First-principles data

ωB97M-V//ωB97X-D3(BJ) run on gaseous InMe2(NHtBu), name: (tert-butylamido)dimethylindium finished: energy change of the cation on relaxation from the neutral geometry = -0.60 eV
ωB97M-V//ωB97X-D3(BJ) run on gaseous Rh(hfac)(CO)2, name: dicarbonyl(hexafluoroacetylacetonato)rhodium finished: energy change of the cation on relaxation from the neutral geometry = -0.32 eV, anion energy change on optimisation from the neutral molecule's geometry = -0.37 eV
ωB97M-V//ωB97X-D3(BJ) run on gaseous WF5(NCO), name: pentafluoro(isocyanato)tungsten finished: energy change of the cation on relaxation from the neutral geometry = -1.04 eV, anion energy change on optimisation from the neutral molecule's geometry = -0.44 eV
ωB97M-V//ωB97X-D3(BJ) run on gaseous Ga(NH2)3, name: triamidogallium finished: energy change of the cation on relaxation from the neutral geometry = -0.43 eV
ωB97M-V//ωB97X-D3(BJ) run on gaseous PBr3, name: phosphorus tribromide finished: energy change of the cation on relaxation from the neutral geometry = -0.54 eV, anion energy change on optimisation from the neutral molecule's geometry = -1.35 eV
ωB97M-V//ωB97X-D3(BJ) run on gaseous RhCp(NMe3), name: (cyclopentadienyl)(trimethylamine)rhodium finished: energy change of the cation on relaxation from the neutral geometry = -0.33 eV
ωB97M-V//ωB97X-D3(BJ) run on gaseous RhCp(CO)(NCMe), name: (acetonitrile)(carbonyl)(cyclopentadienyl)rhodium finished: energy change of the cation on relaxation from the neutral geometry = -0.28 eV
ωB97M-V//ωB97X-D3(BJ) run on gaseous PbOCl, name: chlorooxolead finished: ΔE_relax (cation, neutral geometry → rearranged cation geometry) = -2.04 eV, anion energy change on optimisation from the neutral molecule's geometry = -0.50 eV
ωB97M-V//ωB97X-D3(BJ) run on gaseous PI3, name: phosphorus triiodide finished: energy change of the cation on relaxation from the neutral geometry = -0.41 eV, anion energy change on optimisation from the neutral molecule's geometry = -0.86 eV
ωB97M-V//ωB97X-D3(BJ) run on gaseous GeF(dmamp), name: (1-dimethylamino-2-methyl-2-propoxo)fluorogermanium finished: energy change of the cation on relaxation from the neutral geometry = -0.67 eV
ωB97M-V//ωB97X-D3(BJ) run on gaseous IrCp(CO)(NCMe), name: (acetonitrile)(carbonyl)(cyclopentadienyl)iridium finished: energy change of the cation on relaxation from the neutral geometry = -0.19 eV
ωB97M-V//ωB97X-D3(BJ) run on gaseous SbCl2, name: antimony dichloride finished: energy change of the cation on relaxation from the neutral geometry = -0.11 eV